First-principles data

Task: estimate the PBEsol result for Ca2N2Se (C2/c).
Answer: transverse speed of sound in a polycrystal 2.204 km/s and elastic Debye temperature 280.4 K

Task: estimate the PBEsol+SOC result for monoclinic potassium tin hydride (KSnH) (P21/m).
Answer: transverse speed of sound in a polycrystal 1.710 km/s and elastic Debye temperature 189.3 K

Q: What does PET-OMAD-S (machine-learned potential) give for monoclinic CuGaSeS (Cc)?
A: The transverse speed of sound in a polycrystal is 2.426 km/s and the elastic Debye temperature is 299.0 K.

Task: estimate the LDA result for orthorhombic ordered ZnS0.25Se0.5Te0.25 (Amm2).
Answer: transverse speed of sound in a polycrystal 2.385 km/s and elastic Debye temperature 281.8 K

Q: What does PBEsol give for SnHf2SiO8 (P2/m)?
A: The transverse speed of sound in a polycrystal is 3.651 km/s and the elastic Debye temperature is 541.5 K.

Q: What does PET-MAD-S 1.6 (machine-learned potential) give for orthorhombic Cs4Br2IClF4 (Amm2)?
A: The transverse speed of sound in a polycrystal is 1.326 km/s and the elastic Debye temperature is 140.2 K.

Task: estimate the PBEsol result for orthorhombic magnesium lead tin telluride (Mg2PbSnTe4) (Pmm2).
Answer: transverse speed of sound in a polycrystal 2.034 km/s and elastic Debye temperature 218.7 K

Q: What does PBEsol give for orthorhombic magnesium scandium gallium sulfide (MgScGaS4) (Imma)?
A: The transverse speed of sound in a polycrystal is 3.364 km/s and the elastic Debye temperature is 413.7 K.

Task: estimate the PET-OMat-S (machine-learned potential) result for monoclinic CoIr3Ni intermetallic (Cm).
Answer: transverse speed of sound in a polycrystal 2.833 km/s and elastic Debye temperature 397.5 K

Task: estimate the PBEsol result for orthorhombic ordered CsPbICl1.5Br0.5 (Amm2).
Answer: transverse speed of sound in a polycrystal 1.330 km/s and elastic Debye temperature 130.9 K

Q: What does HSE06 give for Cr8AlIn (P-1) (remark: not the ground state; doubtful)?
A: The transverse speed of sound in a polycrystal is 4.211 km/s and the elastic Debye temperature is 603.6 K.

Task: estimate the PBEsol result for monoclinic GeSi5 (P2/m).
Answer: transverse speed of sound in a polycrystal 4.569 km/s and elastic Debye temperature 550.7 K

Task: estimate the PBEsol result for orthorhombic molybdenum tungsten boride (MoWB) (Cmcm).
Answer: transverse speed of sound in a polycrystal 3.715 km/s and elastic Debye temperature 536.3 K

Task: estimate the SevenNet-0 (machine-learned potential) result for KNa5H4F2 (Cm).
Answer: transverse speed of sound in a polycrystal 2.598 km/s and elastic Debye temperature 351.8 K

Task: estimate the PBEsol result for trigonal InAl4BP6 (P3m1).
Answer: transverse speed of sound in a polycrystal 3.784 km/s and elastic Debye temperature 464.9 K

Q: What does MACE-MPA-0 (machine-learned potential) give for tetragonal MgMnNi4Au2N2 (I4/mmm) (remark: not the ground state)?
A: The transverse speed of sound in a polycrystal is 2.461 km/s and the elastic Debye temperature is 358.1 K.

Task: estimate the PBEsol result for monoclinic ordered Rb0.5Na0.5SbS2 (C2).
Answer: transverse speed of sound in a polycrystal 1.278 km/s and elastic Debye temperature 140.9 K

Q: What does PBEsol give for rhombohedral SrCd3In6O12Te (R3m)?
A: The transverse speed of sound in a polycrystal is 1.621 km/s and the elastic Debye temperature is 199.4 K.

Task: estimate the PBEsol result for Ga2Al3As5 (C2).
Answer: transverse speed of sound in a polycrystal 3.069 km/s and elastic Debye temperature 358.0 K

Q: What does PBEsol give for monoclinic Sr2As2O2TeSe2 (C2/m)?
A: The transverse speed of sound in a polycrystal is 2.109 km/s and the elastic Debye temperature is 243.5 K.

Q: What does PET-MAD-S 1.6+D3(BJ) (machine-learned potential) give for MgAs2P2 (P21/c)?
A: The transverse speed of sound in a polycrystal is 3.123 km/s and the elastic Debye temperature is 375.8 K.

Q: What does HSE06 give for orthorhombic CaAu2GeS4 (I222)?
A: The transverse speed of sound in a polycrystal is 1.216 km/s and the elastic Debye temperature is 137.5 K.

Task: estimate the PET-OMAD-S (machine-learned potential) result for tetragonal ordered CdTe0.5Se0.5 (P-4m2).
Answer: transverse speed of sound in a polycrystal 1.540 km/s and elastic Debye temperature 164.2 K

Task: estimate the PET-OMAD-S (machine-learned potential) result for Ba3Sr3S2Se4 (C2).
Answer: transverse speed of sound in a polycrystal 2.311 km/s and elastic Debye temperature 242.4 K